We ran vdW-DF2 on orthorhombic MnFe5Co2 (Pmmm) (on the lattice of MnFe5Pd2) and found that its DOS within ~0.2 eV of EF is 0.880 states/eV per atom, its spin polarisation near the Fermi level is -42.67 % and its maximum site-projected spin moment is 3.252 μB. When tetragonal HfZrTi2Mn2Ru2 (P-4m2) is calculated with PBEsol, the DOS within ~0.2 eV of EF is 0.795 states/eV per atom, the isotropic shear modulus μ (Hill approximation) is 81.42 GPa, the polycrystalline Young's modulus (Hill) is 214.4 GPa, the elastic tensor component C11 is 296.8 GPa, the elastic tensor component C12 is 174.0 GPa and the elastic tensor component C13 is 113.1 GPa. We ran PBEsol on rhombohedral CaCrCl6 (R-3) and found that its DOS within ~0.2 eV of EF is 0.606 states/eV per atom, its spin polarisation near the Fermi level is 99.98 %, its isotropic shear modulus μ (Hill approximation) is 12.55 GPa, its polycrystalline Young's modulus (Hill) is 32.28 GPa, its elastic tensor component C11 is 40.88 GPa and its elastic tensor component C12 is 12.88 GPa. When cubic CrFe3S4 (P-43m) is calculated with r2SCAN+SOC (remark: doubtful), the DOS within ~0.2 eV of EF is 0.676 states/eV per atom, the maximum site-projected spin moment is 2.840 μB and the largest magnitude of the atomic orbital moment μL is 0.059 μB. We ran r2SCAN+rVV10 on W2ReSSe5 (Cm) (-1.5% biaxial strain in the (001) plane) and found that its DOS within ~0.2 eV of EF is 0.379 states/eV per atom. We ran PBEsol on VMnAl2 (P4/mmm) and found that its DOS within ~0.2 eV of EF is 0.721 states/eV per atom, its spin polarisation near the Fermi level is 1.03 %, its isotropic shear modulus μ (Hill approximation) is 67.88 GPa, its polycrystalline Young's modulus (Hill) is 175.4 GPa, its elastic tensor component C11 is 303.8 GPa and its elastic tensor component C12 is 37.44 GPa. When tetragonal Ir3Pt2Al5 (P4/mmm) (-1% biaxial strain in the (001) plane) is calculated with r2SCAN, the DOS within ~0.2 eV of EF is 0.233 states/eV per atom, the E(ε) − E(0) is 2.389 meV per atom and the average in-plane normal stress (+ tensile, − compressive) is -2.720 GPa. We ran r2SCAN on trigonal Nb3CrAl2C2 (P3m1) and found that its DOS within ~0.2 eV of EF is 0.392 states/eV per atom, its isotropic shear modulus μ (Hill approximation) is 121.0 GPa, its polycrystalline Young's modulus (Hill) is 298.4 GPa, its elastic tensor component C11 is 332.3 GPa, its elastic tensor component C12 is 103.8 GPa and its elastic tensor component C13 is 125.6 GPa. We ran PBEsol+SOC on tetragonal CaMn2As2 (P4/nmm) (remark: not the ground state; doubtful) and found that its DOS within ~0.2 eV of EF is 0.923 states/eV per atom. When HfTi4C4P (I4/mmm) (on the lattice of HfZr4C4P) is calculated with LAK, the DOS within ~0.2 eV of EF is 0.214 states/eV per atom. We ran PBEsol+SOC on tetragonal CdMnOS (P4/nmm) (remark: not the ground state) and found that its DOS within ~0.2 eV of EF is 0.304 states/eV per atom, its maximum site-projected spin moment is 4.065 μB and its largest magnitude of the atomic orbital moment μL is 0.011 μB. When monoclinic TiNiAl6 (C2/m) (at 5 GPa) is calculated with LDA, the DOS within ~0.2 eV of EF is 0.413 states/eV per atom. When trigonal Mg2In2O3Te2 (P-3m1) is calculated with r2SCAN (remark: doubtful), the DOS within ~0.2 eV of EF is 0.252 states/eV per atom. When tetragonal La2MnIr3P4 (P-4m2) is calculated with r2SCAN, the DOS within ~0.2 eV of EF is 0.413 states/eV per atom, the isotropic shear modulus μ (Hill approximation) is 86.12 GPa, the polycrystalline Young's modulus (Hill) is 220.9 GPa, the elastic tensor component C11 is 295.6 GPa, the elastic tensor component C12 is 124.5 GPa and the elastic tensor component C13 is 108.7 GPa. When rhombohedral Au2AgSn4 (R-3m) (at 6 GPa) is calculated with LDA, the DOS within ~0.2 eV of EF is 0.382 states/eV per atom. When orthorhombic Sc4SeS3 (Cmmm) is calculated with PBEsol, the DOS within ~0.2 eV of EF is 0.473 states/eV per atom. When orthorhombic Mn4Fe3Pd (Fmmm) is calculated with r2SCAN, the DOS within ~0.2 eV of EF is 1.063 states/eV per atom, the spin polarisation near the Fermi level is -19.78 % and the maximum site-projected spin moment is 3.209 μB. We ran HLE17 on orthorhombic MoW3 (Cmcm) (on the lattice of MoCr3) and found that its DOS within ~0.2 eV of EF is 0.483 states/eV per atom. We ran r2SCAN+rVV10 on monoclinic AsSb (P21/m) and found that its DOS within ~0.2 eV of EF is 0.159 states/eV per atom, its Fermi velocity averaged over the Fermi surface is 5.732 10⁵ m/s and its relative energy vs. the C2/m polymorph is 72.71 meV per atom. We ran r2SCAN on orthorhombic Ir2Co3PtAl2 (Pmmm) (+1% biaxial strain in the (001) plane, other dimensions held) and found that its DOS within ~0.2 eV of EF is 0.463 states/eV per atom, its spin polarisation near the Fermi level is -41.53 %, its maximum site-projected spin moment is 1.989 μB, its E(ε) − E(0) is 3.685 meV per atom and its average in-plane normal stress (+ tensile, − compressive) is 4.459 GPa. We ran LDA on orthorhombic MoCoNi2Si5 (Imm2) (+2% biaxial strain in the (100) plane) and found that its DOS within ~0.2 eV of EF is 0.576 states/eV per atom. We ran PBEsol on tetragonal Pt4NiCu3 (P4/mmm) (+3% uniaxial strain along [100]) and found that its DOS within ~0.2 eV of EF is 0.963 states/eV per atom, its spin polarisation near the Fermi level is -25.75 %, its maximum site-projected spin moment is 0.799 μB, its E(ε) − E(0) is 5.736 meV per atom and its tension-positive uniaxial stress is 4.799 GPa. We ran r2SCAN+SOC on orthorhombic La3In3Si (Imm2) and found that its DOS within ~0.2 eV of EF is 0.749 states/eV per atom. When orthorhombic Ti2ZnGa3 (Cmmm) (-1.5% uniaxial strain along [100], other dimensions held) is calculated with HSE06, the DOS within ~0.2 eV of EF is 0.305 states/eV per atom.